Crystal & Case & Functional & Remark & Transition level above valence band of monoclinic HfO2 (+4/+2) [eV] \\
\hline
an O vacancy with added 2 H near the interface of monoclinic HfO2(001) on amorphous SiO2 & 5.9 Å into the monoclinic HfO2 from interface 1 & TASK & one site in one model; the passivant doesn't stay bonded at the defect; its depth differs with its charge; the same calculation in HSE06 missed its lab check & 1.06 \\